Computed values

According to DFT (r2SCAN), Sr₂AgSbO₆ (space group I4/m, tetragonal) has a shear modulus (Hill average) of 24.51 GPa, a Young's modulus (Hill average) of 69.05 GPa, an elastic constant C11 of 215.0 GPa, an elastic constant C12 of 108.1 GPa, an elastic constant C13 of 81.30 GPa and an elastic constant C33 of 175.1 GPa.
At the MGGAC level, germanium replacing copper (Ge_Cu) (site 1 of 2) in D0a Cu₃Al (1 in 24) shows a density of states within about 0.4 eV of the Fermi level of 0.276 states/eV per atom.
At the HLE16 level, sulfur replacing chlorine (S_Cl) in Ba₂H₂O₂ClI (space group P3m1, trigonal) (1 in 4) shows a net spin moment of the cell of 0.945 μB and a largest spin moment on one atom of 0.528 μB.
According to DFT (r2SCAN), WCo₂Ga intermetallic (space group P4/mmm, tetragonal) has a lattice constant a of 2.703 Å and a lattice constant c of 6.637 Å.
According to DFT (r2SCAN), a neutral La vacancy in La6In2NO (space group Fm-3m) (40-atom cell) has a mean outward shift of the defect site's first shell of neighbours of 0.103 Å and a largest shift of a host atom of 0.164 Å.
At the PET-OMat-S (machine-learned potential) level, the cobalt aluminum silicide Co₄Al₅Si (space group C2/m, monoclinic) shows a bulk modulus of 145 GPa.
According to DFT (PBEsol), a neutral yttrium monovacancy (V_Y) (20-fold site) in YAgAl₂ intermetallic (space group C2/m, monoclinic) (36-atom cell, from the pure elements) has a defect formation energy of 3.29 eV.
According to DFT (PBEsol), Si substituting for Ge in ZnGeAs2 (space group P-4m2) (1 in 8) has a density of states within about 0.4 eV of the Fermi level of 0.078 states/eV per atom.
At the DFT-LDA level, Zr2TiSe6 (space group C2/m) shows a density of states within about 0.4 eV of the Fermi level of 0.248 states/eV per atom.
At the DFT (PBEsol) level, the titanium vanadium oxide TiVO₄ (space group P2₁/m, monoclinic) shows an elastic Debye temperature of 411.2 K.
According to r²SCAN+D3(BJ)-ATM, a (101̄0)-oriented surface of barium ruthenium vanadium oxide BaRuV₂O₈ (space group P3̄m1, trigonal) (4.8 Å film) has a net moment of 0.17 μB per atom.
At the MS0 level, a (110)-oriented surface of Sc₅RhAu₄ intermetallic (space group P4/mmm, tetragonal) (9.4 Å film) (remark: doubtful: it includes the strain energy of another functional's geometry) shows a surface energy of 1.29 J/m².
At the r²SCAN+rVV10 level, CrMnSe4 (space group P2/m) shows a lattice constant a of 5.642 Å, a lattice constant b of 3.553 Å, a lattice constant c of 6.141 Å, a density of 5.704 g/cm³, a mean distance to the nearest neighbour of 2.479 Å and a β of the conventional cell of 90.20 °.
At the hybrid DFT (HSE06) level, a (010)-oriented surface of niobium vanadium carbide NbVC (space group C2/m, monoclinic) (7.5 Å film) shows a calculated band gap of 0.00 eV.
According to BEEF-vdW, the (010) surface of Sc2NiAs (space group Amm2) (9.1 Å film) (remark: doubtful: it includes the strain energy of another functional's geometry) has a surface energy of 1.62 J/m².
At the DFT (r2SCAN) level, the (110) surface of CoCu3Al (space group I4mm) (5.6 Å film) shows a density of states within about 0.2 eV of the Fermi level of 0.507 states/eV per atom, a spin polarisation near the Fermi level of -32.51 % and a largest spin moment on one atom of 2.070 μB.